## Al(111) (Fm-3m) deposited on SrIn2P2(0001) (P6_3/mmc)
r²SCAN+rVV10 results
remark: this method failed a lab check: work of separation
work of separation: 1.49 J/m²